Simulation summary

Within DFT (r2SCAN), Ba2Bi2Nb3O12 [I4/mmm] is found to have a net spin moment of 0.00 μB/atom. Within G₀W₀@HSE06, Mn3HF5 [Pmn21] (start: HSE06) is found to have an Eg (G0W0/HSE06) of 7.29 eV, a G0W0/HSE06 lowest spin-allowed direct bandgap of 7.59 eV, a spin splitting of the conduction band edge (HSE06+G0W0) of 0.00 eV and a valence band edge spin splitting (HSE06+G0W0) of 0.00 eV.